Simulation summary

At the r2SCAN-D4//ωB97X-D3(BJ) level, the gas-phase ion-pair formation e⁻ + CuCl(PMe3) → Cu(PMe3)⁺ + Cl⁻ + e⁻ (remark: not checked against measurements) shows a thermochemical threshold energy at 0 K of 6.94 eV.
At the r2SCAN+rVV10 level, Ce-doped tetragonal HfO2 (P42/nmc) with 12.5% of the cation sites substituted (clamped to the polar phase's (001) plane at +2% biaxial strain, in its own lowest orientation, one quasi-random Hf28Ce4O64 cell) (remark: the tetragonal cell is distorted, and is tetragonal only on average) shows a density of 9.643 g/cm³ and an effective polar phonon frequency of 322 cm-1.